DFT results

HSE06 hybrid DFT gives ZrCd (P4/nmm) (r2SCAN structure) a ballistic conductance per unit area across the (001) plane of 0.341 ×10¹⁵ S/m², a ballistic conductance per unit area across the (100) plane of 0.580 ×10¹⁵ S/m², a ballistic conductance per unit area across the (110) plane of 0.625 ×10¹⁵ S/m², a ballistic conductance per unit area across the (101) plane of 0.571 ×10¹⁵ S/m² and a ballistic conductance per unit area across the (111) plane of 0.621 ×10¹⁵ S/m².
LAK on r2SCAN geometries predicts that an O atom (bonded to 1 In and 3 Zn; to 2 In and 2 Zn without the defect; 3.37 Å from the defect) at an O vacancy holding one H (charge -1; as H on metal; the missing O was bonded to 1 In and 2 Zn; nearest metals Zn at 1.8 Å, Zn at 2.0 Å, In at 2.2 Å, In at 3.2 Å and Zn at 3.3 Å) in amorphous indium-zinc oxide (1:2 In:Zn) (remark: such values missed their lab check; a learned potential made the glass; it may ionize in a larger cell; metals trap two of the electrons, and in HSE06 such forms are almost never as stable as charge +1) has a C_Q (e²qQ/h) of ¹⁷O of -1.98 MHz.
r2SCAN-D4//ωB97X-D3(BJ) predicts that the gas-phase reaction e + IrH2 → IrH + H⁺ + 2e (remark: not checked against measurements) has a thermodynamic threshold energy at 0 K of 16.73 eV.
r2SCAN meta-GGA gives an In atom (bonded to 5 O; 3.33 Å from the defect) at interstitial H (charge +1; as a hydroxyl; nearest metals Zn at 2.4 Å, Ga at 2.5 Å, Ga at 2.6 Å, In at 2.8 Å and In at 3.0 Å) in reduced-density amorphous InGaZnO4 (ρ = 4.75 g cm⁻³) (remark: such values missed their lab check, which had only other elements; a learned potential made the glass; includes a lasting rearrangement of the glass) a ¹¹⁵In NQCC (C_Q) of -163 MHz and an asymmetry parameter η of the electric field gradient tensor of 0.59.
rev-vdW-DF2 predicts that F in place of one Ti atom 2.8 Å below the Si/Ti-terminated C54-TiSi2(131) surface (axes a < b < c, F relaxes off the site) (remark: this method missed its lab check on pure metals; a host atom moved far off its site) has a formation energy of substitutional F on the Ti site relative to HF(g) − 1/2 H2(g) and Ti(s) of 3.76 eV.
LAK ΔSCF on r2SCAN geometries gives an O atom (neighbours Zn at 1.91 Å (which has 4 O), Zn at 1.92 Å (4 O), In at 2.07 Å (5 O)) in In-Ga-Zn oxide (amorphous, 3:1:2 metal atomic ratio) (quenched structure 5, no defects) (remark: not checked against measurements; a learned potential made the glass) a core-electron binding energy shift ΔCEBE of O 1s from the O mean in the defect-free film of -0.38 eV.
transition-state theory on r2SCAN+rVV10 predicts that the reaction Hf(NMe2)4 → Hf(NMe2)3* + NMe2* (Hf(NMe2)4 = tetrakis(dimethylamido)hafnium) at a full inhibitor layer of pyridine (bound by pyridine → C5H4N* + ½ H2; 4.7 per nm²) on bare W(110) (1.48 nm² cell, gas at 10 Pa) (remark: not checked against measurements; a higher saddle may lie on the way; an unconfirmed saddle; the inhibitors move aside, over an unknown barrier; with estimated vibrations) has a log10 of the prefactor of the reaction from the adsorbed state in s⁻¹ at 250 °C of 8.2 and a log10(k/s⁻¹) from the adsorbed state at 250 °C of -20.8.
r2SCAN meta-GGA predicts that interstitial O at the asymmetric 61.9° grain boundary (1 -5 5)/(-7 -1 1) (Σ17) in fluorite CoSi2 (site ranked 70 of 77 from the most stable by a learned potential, 0.99 solute atoms per nm²) (remark: not checked against measurements; may depend on the cell's size) has a ΔE_seg relative to the lowest-energy bulk site in CoSi2 (negative values favor segregation) of 0.77 eV.
B2GP-PLYP-D3(BJ)//ωB97X-D3(BJ) predicts that gaseous Sr(OH)2 (name: dihydroxostrontium) (remark: not checked against measurements) has a vertical ionization potential of 9.28 eV, an AIE of 8.49 eV, an EA_vert of 0.30 eV, an adiabatic electron affinity EA_ad of 0.42 eV and an anion vertical electron detachment energy (VEDE) of 0.51 eV.
r2SCAN meta-GGA predicts that interstitial O in amorphous In-Zn oxide (In:Zn = 2:1) (charge -1, with O bonded to In at 2.09 Å, In at 2.15 Å, In at 2.18 Å) (remark: a learned potential made the glass) has a Bader charge of that O of -1.02 e.
r2SCAN meta-GGA gives a Zn atom (bonded to 4 O; 2.77 Å from the defect) at interstitial H (charge -1; as H on metal; nearest metals In at 1.8 Å, Zn at 2.1 Å, In at 2.6 Å, Zn at 2.8 Å and In at 3.0 Å) in In-Ga-Zn oxide (amorphous, 4:1:1 metal atomic ratio) (remark: not checked against measurements; a learned potential made the glass; usually not the lowest form at this charge; without the cell's charged background, about 0.2 eV higher per unit of positive charge; with the core hole its sign may differ) a Zn 1s BE shift (initial state only) vs. mean Zn BE of the defect-free film of -0.23 eV and a defect-induced initial-state shift in the Zn 1s binding energy of the same atom of 0.04 eV.
r2SCAN+rVV10 predicts that Si(nPr)(OMe)3 adsorbed on β-Si3N4(0001) with 6.0 NH2 and 6.0 NH per nm² (molecular adsorption, coverage 0.67 nm⁻²) (remark: not checked against measurements) has a ΔE_ads (negative means binding) of -0.77 eV.